First-principles data

Compound & System & Theory & Remark & Initial-state O 1s binding-energy shift (relative to its element's mean in the defect-free film) [eV] & Initial-state O 1s binding-energy shift (relative to the same atom without the defect) [eV] \\
\hline
amorphous indium-gallium oxide (3:1 In:Ga) & O atom (bonded to 4 In; 3.31 Å from the defect) at interstitial H (charge -1; as a hydroxyl; nearest metals In at 2.6 Å, In at 2.6 Å, In at 3.2 Å, Ga at 3.2 Å and In at 3.3 Å) & r2SCAN meta-GGA & not checked against measurements; a learned potential made the glass; it may ionize in a larger cell; metals trap two of the electrons, and in HSE06 such forms are almost never as stable as charge +1; without the cell's charged background, about 0.2 eV higher per unit of positive charge; with the core hole its sign may differ & -0.07 & -0.06 \\